DFT results

| Formula | System | Functional | Remark | Result |
|---|---|---|---|---|
| bare tetragonal W2N(001), of the β-Mo2N type | full inhibitor layer of (dimethylamino)trimethylsilane (bound by SiMe3(NMe2) → SiC5H14N* + ½ H2), 1.46 nm² cell, 2.0 molecules per nm² | r2SCAN+rVV10 | the slab has a lower form | mean C-W bond length to the surface 2.22 Å; mean N-W bond length to the surface 2.37 Å; mean q_B of the largest adsorbed fragment of each molecule -0.57 e; Δμ per cell vs. the uninhibited surface (positive for positive end outward) 1.09 e Å |
| bare W(110) slab | reaction MoCl5 → MoCl4* + Cl* at a full inhibitor layer of (3-aminopropyl)triethoxysilane (bound by APTES → SiC7H18NO2* + C2H5O*; 1.3 per nm²), lateral cell area 1.48 nm², under 10 Pa of gas | transition-state theory on r2SCAN+rVV10 | not checked against measurements; from a constrained structure, not a true saddle; other bonds change too; the adsorbed precursor is ionized, so this holds only at about one per cell; the reference layer relaxed to a lower form; with estimated vibrations | log₁₀ of the net reaction rate per surface site (s⁻¹) at 250 °C, side reactions ignored 4.1; log₁₀ of the net reaction rate per surface site (s⁻¹) at 400 °C, side reactions ignored 4.1; log₁₀ of the net reaction rate per surface site (s⁻¹) at 550 °C, side reactions ignored 4.0 |
| native cobalt oxide, modelled as wurtzite CoO(0001) with 5.7 bridging OH/nm² | reaction Mo(PhEt)2 → C16H19Mo* + H* (by C-H scission; Mo(PhEt)2 = bis(ethylbenzene)molybdenum), lateral cell area 1.40 nm², under 10 Pa of gas | transition-state theory on optB88-vdW//r2SCAN+rVV10 | r2SCAN+rVV10 missed its lab check on sticking probabilities; a lower path may exist; a spin crossing wasn't calculated; a structure isn't fully relaxed; the product can fall back, so it assumes a further step that takes 1 s; this method nearly closes the oxide's gap; with estimated vibrations | log₁₀ of the net reaction rate per surface site (s⁻¹) at 150 °C, side reactions ignored -14.9; log₁₀ of the net reaction rate per surface site (s⁻¹) at 250 °C, side reactions ignored -14.7; log₁₀ of the net reaction rate per surface site (s⁻¹) at 350 °C, side reactions ignored -14.5; log₁₀ of the net reaction rate per surface site (s⁻¹) at 450 °C, side reactions ignored -14.4 |
| bare Ru(0001) slab | reaction Hf(NMe2)4 → C8H23HfN4* + H* (by C-H scission; Hf(NMe2)4 = tetrakis(dimethylamido)hafnium) at a full inhibitor layer of pentanenitrile (bound by BuCN → C5H8N* + ½ H2; 2.5 per nm²), less one molecule per cell,, A = 1.57 nm² per cell | r2SCAN+rVV10 | an unconfirmed saddle | Bader atomic charge of the Ru atom taking part in the reaction, at the transition state 0.09 e; Bader atomic charge of the C atom taking part in the reaction, at the transition state 0.21 e; Bader atomic charge of the H atom taking part in the reaction, at the transition state -0.06 e |
| amorphous SiO₂ film surface with an areal OH density of 4.1/nm² | reaction C2F3O2* + H2O → CF3COOH + OH* at a full inhibitor layer of CF3COOH (bound by CF3COOH + OH* → C2O2F3* + H2O; 3.4 per nm²), A = 1.45 nm² per cell | HSE06-D3(BJ)//r2SCAN+rVV10 | r2SCAN+rVV10 missed its lab check on layers' densities and losses; one patch of a glass that a learned potential made; the slab has a lower form | adsorbed-product state energy with respect to the isolated reactants -0.43 eV; reaction energy including product desorption, relative to the separated reactants 0.27 eV; overall reaction energy, separated reactants to separated products (annealed surface) -0.09 eV; reaction energy for desorption of the gaseous product 0.70 eV |
| bare Mo(110) slab | MoCl5 adsorbed on a full inhibitor layer of hexanethiol (bound by HexSH → C6H13S* + ½ H2; 5.9 per nm²), lateral cell area 1.54 nm², under 10 Pa of gas | transition-state theory on r2SCAN+rVV10 | not checked against measurements; each molecule is taken to wait as the bound ion; the adsorbed precursor is ionized, so this holds only at about one per cell; with estimated vibrations | log10 of the equilibrium fractional coverage of the molecular (non-dissociated) precursor state at 400 °C, ignoring its reactions -2.9 |
| amorphous Al2O3 with 7.2 OH per nm² | reaction C10H23OSi* + H2 → C10H24OSi + H* at a full inhibitor layer of (dimethylamino)dimethyl(octyl)silane (bound by SiMe2(nOct)(NMe2) + H* → SiC10H23* + C2H7N; 2.7 per nm²), 1.11 nm² cell, gas at 10 Pa | transition-state theory on optB88-vdW//r2SCAN+rVV10 | r2SCAN+rVV10 missed its lab check on layers' densities and losses; crowded by its periodic images; includes a surface proton's move; one patch of a glass that a learned potential made; the slab has a lower form | Arrhenius activation energy of the reaction from the adsorbed state at 250 °C 1.83 eV; log10 of the rate constant from the adsorbed state in s⁻¹ at 250 °C -6.1 |
| a-Si₃N₄ with 4.3 NH₂/nm² and 4.3 NH/nm² | reaction N-[C6H12BO2]* + HfCl4 → N-HfCl3* + [C6H12BO2]Cl at a full inhibitor layer of pinacolborane (bound by HBpin + H* → BC6H12O2* + H2; 1.7 per nm²), less one molecule per cell,, A = 1.16 nm² per cell | optB88-vdW//r2SCAN+rVV10 | not checked against measurements; its edge-sharing tetrahedra may be unusually reactive; one patch of a glass that a learned potential made; the slab has a lower form | E_TS − E(separated reactants) 0.30 eV; activation energy from the adsorbed state 2.33 eV; adsorbed-product state energy with respect to the isolated reactants -0.51 eV; reaction energy including product desorption, relative to the separated reactants 0.39 eV |
| bare Cu(111) | reaction Hf(MeCp)2Me2 → Hf(MeCp)2Me* + Me* (Hf(MeCp)2Me2 = dimethylbis(methylcyclopentadienyl)hafnium), 1.48 nm² cell | r2SCAN+rVV10 | this method missed its lab check on barriers | activation energy from the adsorbed state 0.67 eV; E_TS − E(separated reactants) -0.47 eV |
| aminated m-HfO₂(001) (3.8 μ-NH₂ and 3.8 μ-OH per nm²) | reaction O-H* + Ru(EtCp)2 → O-Ru(EtCp)* + EtCpH (Ru(EtCp)2 = bis(ethylcyclopentadienyl)ruthenium), A = 1.06 nm² per cell | optB88-vdW//r2SCAN+rVV10 | r2SCAN+rVV10 missed its lab check on barriers; a higher saddle may lie on the way; crowded by its periodic images; the slab has a lower form | activation energy from the adsorbed state 2.25 eV; E_TS − E(separated reactants) 1.12 eV |
| bare Co(0001) slab | reaction C4H9S* + H2 → BuSH + H* at a full inhibitor layer of butanethiol (bound by BuSH → C4H9S* + ½ H2; 6.1 per nm²), A = 1.47 nm² per cell | rev-vdW-DF2//r2SCAN+rVV10 | r2SCAN+rVV10 missed its lab check on layers' densities and losses; a higher saddle may lie on the way; a lower path may exist; the saddle may be that of another motion | E_TS − E(separated reactants) 1.09 eV; largest barrier from a minimum on the path itself 0.68 eV |
| TiN(111) with a full monolayer of O at the next-layer N lattice sites and 1/3 ML H bonded to O | reaction O-H* + CoCp(CO)2 → O-Co(CO)2* + CpH (CoCp(CO)2 = dicarbonyl(cyclopentadienyl)cobalt), lateral cell area 0.93 nm², under 10 Pa of gas | transition-state theory on r2SCAN+rVV10 | this method missed its lab check on sticking probabilities; a structure isn't fully relaxed; an approximate top, which may be no true saddle; its electronic state is in doubt; the path was followed in a higher electronic state | Arrhenius activation energy of the reaction from the adsorbed state at 250 °C 1.02 eV; log10 of the prefactor of the reaction from the adsorbed state in s⁻¹ at 250 °C 14.2; log10 of the rate constant from the adsorbed state in s⁻¹ at 250 °C 4.3; decadic logarithm of the reverse reaction rate constant, k in s⁻¹, at 250 °C 10.3; log10 of the reactive sticking probability at 250 °C -5.2 |